First-principles data

Formula & Case & Method & Remark & log10(k/s⁻¹) from the adsorbed state at 250 °C \\
\hline
amorphous SiO2 with 4.1 OH per nm² & reaction O-H* + RuCp2 → O-Ru(C5H5)* + CpH (RuCp2 = bis(cyclopentadienyl)ruthenium) at a full inhibitor layer of butylphosphonic acid (bound by BuPO3H2 + OH* → PC4H10O3* + H2O; 3.4 per nm²), less one molecule per cell,, 1.45 nm² cell, gas at 10 Pa & transition-state theory on HSE06-D3(BJ)//r²SCAN+rVV10 & not checked against measurements; an unconfirmed saddle; one patch of a glass that a learned potential made; the slab has a lower form; with estimated vibrations & -12.7 \\